Relaxed structures from a DFT study of Zr(NEtMe)4 adsorbed on Ge(100)-(2×1), with one OH and one H on each dimer, and every OH on the same side of the row

They can include metastable forms and reference structures, such as a clean host or a free molecule. Learned potentials proposed many of the starting structures, and made any amorphous part.

A slab (Ge112H48O8), relaxed in r2SCAN+rVV10 with the first 64 atoms held:
168
Lattice="15.9997 0 0 0 15.9997 0 0 0 28" pbc="T T F"
H 0.801 2 5.005
H 3.195 2 5
H 4.801 2.001 5.005
H 7.194 2.001 5
H 8.801 2 5.005
H 11.194 2 5
H 12.801 2.001 5.005
H 15.194 2.001 5
H 0.803 6 5.005
H 3.202 6 5.012
H 4.803 6 5.005
H 7.202 6 5.012
H 8.803 6 5.005
H 11.202 6 5.012
H 12.803 6 5.005
H 15.202 6 5.012
H 0.801 9.999 5.005
H 3.195 9.999 5
H 4.801 10 5.005
H 7.194 10 5
H 8.801 9.999 5.005
H 11.194 9.999 5
H 12.801 10 5.005
H 15.194 10 5
H 0.803 14 5.005
H 3.202 13.999 5.012
H 4.803 14 5.005
H 7.202 13.999 5.012
H 8.803 14 5.005
H 11.202 13.999 5.012
H 12.803 14 5.005
H 15.202 13.999 5.012
Ge 2 2 5.94
Ge 6 2 5.94
Ge 10 2 5.94
Ge 14 2 5.94
Ge 2 6 5.94
Ge 6 6 5.94
Ge 10 6 5.94
Ge 14 6 5.94
Ge 2 10 5.94
Ge 6 10 5.94
Ge 10 10 5.94
Ge 14 10 5.94
Ge 2 14 5.94
Ge 6 14 5.94
Ge 10 14 5.94
Ge 14 14 5.94
Ge 2 0 7.354
Ge 6 0 7.354
Ge 10 0 7.354
Ge 14 0 7.354
Ge 2 4 7.354
Ge 6 4 7.354
Ge 10 4 7.354
Ge 14 4 7.354
Ge 2 8 7.354
Ge 6 8 7.354
Ge 10 8 7.354
Ge 14 8 7.354
Ge 2 12 7.354
Ge 6 12 7.354
Ge 10 12 7.354
Ge 14 12 7.354
Ge 0.001 0.03 8.762
Ge 4 0.03 8.762
Ge 8 0.03 8.762
Ge 12 0.03 8.762
Ge 0.001 3.972 8.761
Ge 3.999 3.972 8.761
Ge 8.001 3.972 8.761
Ge 11.999 3.972 8.761
Ge 0.001 8.03 8.762
Ge 4 8.03 8.762
Ge 8 8.03 8.762
Ge 12 8.03 8.762
Ge 0.001 11.971 8.762
Ge 3.999 11.971 8.761
Ge 8.001 11.971 8.761
Ge 11.999 11.971 8.761
Ge 0.006 6 10.095
Ge 4.001 6 10.095
Ge 8.005 6 10.095
Ge 12.001 6 10.095
Ge 0.006 14 10.095
Ge 4.001 14 10.095
Ge 8.006 14 10.095
Ge 12.001 14 10.095
Ge -0.001 2.001 10.252
Ge 3.996 2.001 10.252
Ge 7.999 2.001 10.252
Ge 11.996 2.001 10.252
Ge -0.001 10 10.252
Ge 3.996 10 10.252
Ge 7.999 10 10.252
Ge 11.996 10 10.252
Ge 2.004 5.994 11.469
Ge 6.004 5.985 11.459
Ge 10.004 5.994 11.469
Ge 14.004 5.985 11.46
Ge 2.004 13.994 11.47
Ge 6.004 13.985 11.459
Ge 10.004 13.994 11.47
Ge 14.004 13.985 11.459
Ge 1.997 2.002 11.713
Ge 5.997 2.002 11.707
Ge 9.997 2.002 11.713
Ge 13.997 2.002 11.707
Ge 1.997 10.002 11.713
Ge 5.997 10.002 11.707
Ge 9.997 10.002 11.713
Ge 13.997 10.002 11.707
Ge 1.998 4.101 13.023
Ge 6 4.099 13.021
Ge 9.998 4.101 13.023
Ge 13.999 4.099 13.021
Ge 2.001 7.899 13.016
Ge 6.002 7.894 12.995
Ge 10.001 7.899 13.016
Ge 14.002 7.894 12.995
Ge 1.998 12.101 13.023
Ge 5.999 12.098 13.021
Ge 9.998 12.101 13.023
Ge 13.999 12.098 13.021
Ge 2.001 15.899 13.017
Ge 6.002 15.893 12.994
Ge 10 15.899 13.017
Ge 14.002 15.893 12.994
Ge 3.999 4.721 14.284
Ge 7.997 4.723 14.286
Ge 11.999 4.721 14.284
Ge 15.997 4.723 14.286
Ge 0 7.236 14.255
Ge 4.016 7.234 14.251
Ge 8 7.236 14.255
Ge 12.016 7.234 14.251
Ge 3.999 12.721 14.284
Ge 7.997 12.723 14.286
Ge 11.999 12.721 14.284
Ge 15.997 12.723 14.286
Ge 0 15.236 14.255
Ge 4.016 15.234 14.251
Ge 7.999 15.236 14.255
Ge 12.016 15.234 14.251
H 4.004 4.209 15.733
H 7.997 4.207 15.733
H 12.003 4.209 15.733
H 15.997 4.207 15.733
H 4.004 12.209 15.733
H 7.997 12.207 15.733
H 12.003 12.209 15.733
H 15.997 12.207 15.733
O 0.114 7.928 15.912
O 4.197 7.926 15.904
O 8.114 7.928 15.911
O 12.197 7.926 15.904
O 0.11 15.927 15.912
O 4.199 15.926 15.904
O 8.11 15.927 15.912
O 12.199 15.926 15.904
H 7.249 7.955 16.337
H 15.249 7.955 16.337
H 7.244 15.955 16.335
H 15.244 15.955 16.335
H 3.361 7.919 16.384
H 11.361 7.919 16.384
H 3.365 15.918 16.386
H 11.364 15.919 16.386
